Crystal & Space group & Case & Method & Remark & Result \\
\hline
anatase TiO2 & I41/amd, #141 & N atom occupying an O lattice site, net spin 1 μB at charge +4 and 2 μB at charge +3, in a metastable form at charge +4 & DD-r2SCAN & it has rearranged away from the named sites; one charge is never the lowest (negative U); such values missed their lab check & vertical photoionization energy for electron emission from charge state +3 3.89 eV \\
amorphous Si2N2O with 1.7 NH2, 3.4 OH and 3.4 NH per nm² & - & etch step (*N)(*O)2SiF + HF(g) → (*N)(*O)SiF2 + *OH (HF breaking the Si-O back bond), at the Si that starts bonded to F at 1.59, O at 1.62, O at 1.62 and N at 1.70 Å, whose 1.62 Å bond breaks, 1.18 nm² cell & RPBE//r2SCAN+rVV10 & r2SCAN+rVV10 missed its lab check on barriers; a higher saddle may lie on the way; its edge-sharing tetrahedra may be unusually reactive; one patch of a glass that a learned potential made; one site of one small amorphous model; the surface is metastable, as it has a lower form & activation energy from the adsorbed state 1.29 eV; transition-state energy relative to the separated reactants 0.81 eV; reverse activation energy 0.79 eV \\
zinc blende ZnO with Li on 25% of the cation sites and In on 25% of the cation sites & - & stress-free, one quasi-random Zn24Li12In12O48 cell & r²SCAN & not checked against measurements & a 4.623 angstrom \\
amorphous indium gallium zinc oxide with an atomic ratio of In:Ga:Zn = 1:4:1 & - & Ga atom (bonded to 5 O; to 6 O without the defect; 2.46 Å from the defect) at an O vacancy holding one H (charge +1; as H on metal; the missing O was bonded to 1 In, 1 Ga and 2 Zn; nearest metals Zn at 1.9 Å, Zn at 1.9 Å, In at 2.2 Å, Ga at 2.5 Å and Ga at 3.6 Å) & LAK on r2SCAN geometries & such values missed their lab check; a learned potential made the glass; the sign means little, as η is near 1 & ⁷¹Ga quadrupole coupling constant (C_Q) -18.0 MHz \\
gaseous CoCl2(CO)3 & - & - & PW6B95-D3(BJ)//ωB97X-D3(BJ) & - & energy of the quartet relative to the doublet 18.9 kJ/mol \\
layer of atomic H on the Si-terminated hexagonal MoSi2(10-11) surface & - & 9.8 H atoms/nm² & BEEF-vdW on rescaled rev-vdW-DF2 geometries & the same calculation in rev-vdW-DF2 missed its lab check on pure metals & mean E_ads(H) per atom, ref. ½ H2(g), exothermic < 0 -0.17 eV \\
fcc Ir Σ5(001) twist GB with F solute & - & substituting for Ir, 2.71 solute atoms per nm² & PBEsol+SOC + Landauer transport & the same calculation in r2SCAN missed its lab check on pure metals' clean boundaries; the solute changed the boundary's structure; may not be converged & added area-specific resistance vs. the undoped boundary 0.135 fΩ m²; RA product 0.747 fΩ m²; average reflection probability R 59.0 %; Landauer conductance per unit cross-sectional area 0.7890 ×10¹⁵ S/m² \\
rhombohedral MoS2 & - & B in an interstitial position & HSE06 & a lower state may be missing; a charge may not be stable; this method missed its lab check & ε(-1/-2) − Ev 1.28 eV; Ec − ε(-1/-2) 0.01 eV \\
amorphous indium zinc oxide with an atomic In:Zn ratio of 2:1 & - & O atom (neighbours Zn at 2.01 Å (which has 4 O), In at 2.03 Å (4 O), In at 2.17 Å (6 O), In at 2.23 Å (6 O); 3.92 Å from the defect) at an O vacancy (charge +2; the missing O was bonded to 3 In and 1 Zn; nearest metals In at 2.3 Å, Zn at 2.4 Å, In at 2.7 Å, In at 2.8 Å and In at 3.0 Å) & r2SCAN ΔSCF & not checked against measurements; a learned potential made the glass; includes a lasting rearrangement of the glass; without the cell's charged background, about 0.2 eV higher per unit of positive charge & oxygen 1s core-level binding energy minus its mean value in the film without defects 0.72 eV \\
hexagonal SiC & P63mc, #186 & C recoil, 4H polytype, on one of the polytype's inequivalent sites, bonded to 4 Si, 192-atom cell at 0 K, kicked about 3° off the line of one of its bonds, away from that neighbour, 68° from pointing at a bonded neighbour, 112° from the c axis, on a line that passes 1.6 Å from the Si atom 3.2 Å ahead, one trajectory after a recoil of 22.6 eV & r2SCAN molecular dynamics & - & distance of the primary knock-on atom (PKA) from its initial position at 2.36 fs 0.44 angstrom; distance of the primary knock-on atom (PKA) from its initial position at 3.55 fs 0.66 angstrom; distance of the primary knock-on atom (PKA) from its initial position at 4.77 fs 0.87 angstrom; distance of the primary knock-on atom (PKA) from its initial position at 7.33 fs 1.29 angstrom; distance of the primary knock-on atom (PKA) from its initial position at 10.92 fs 1.78 angstrom; distance of the primary knock-on atom (PKA) from its initial position at 16.38 fs 2.36 angstrom \\
vacuum-separated Hf0.5Zr0.5O2 (010) slab containing 5 cation layers and constructed from the monoclinic structure (space group P21/c) & - & Hf and Zr in alternate planes, bare & one-shot HSE06 on r2SCAN+rVV10 orbitals and geometries & this method missed its lab check; the k-mesh can miss a band edge & average bulk-referenced IP of the two surfaces 8.87 eV \\
low-density a-InGaZnO4 model with ρ = 4.75 g·cm⁻³ & - & O atom (neighbours Ga at 1.87 Å (which has 4 O), In at 2.06 Å (3 O), In at 2.18 Å (5 O); 3.45 Å from the defect) at an O vacancy holding one H (charge 0; as H on metal; the missing O was bonded to 2 In and 1 Zn; nearest metals In at 1.6 Å, Zn at 2.4 Å, In at 2.4 Å, Ga at 3.0 Å and In at 3.7 Å) & r²SCAN & not checked against measurements; a learned potential made the glass; it may ionize in a larger cell; this form is never the stable one in HSE06 & contact hyperfine parameter for O-17 -49.9 MHz; principal ¹⁷O hyperfine coupling constant of smallest magnitude -41.2 MHz; intermediate-magnitude principal component of the oxygen-17 hyperfine interaction -41.4 MHz; principal ¹⁷O hyperfine coupling constant of largest magnitude -67.2 MHz \\